Calculated properties

transition-state theory on r²SCAN+rVV10 (no better than guessing on published processes) predicts that the initial uptake of GeH4 with no inhibitor on Si(110), with one H on each top Si atom versus amorphous SiO2 with 4.1 OH per nm² (precursor partial pressure 10 Pa) (remark: this method missed its lab check on sticking probabilities; first steps on ideal surfaces, not a film's selectivity; one patch of a glass that a learned potential made; the reference surface relaxed to a lower form; the slab has a lower form; this approach missed its lab check on selectivity; uptake on H-terminated Si(110) may be too high) has a log10 of the uptake rate on H-terminated Si(110) over that on SiO2 (400 °C) of -5.1, a log10 of the uptake rate on H-terminated Si(110) over that on SiO2 (500 °C) of -4.3 and a log10 of the uptake rate on H-terminated Si(110) over that on SiO2 (600 °C) of -3.7.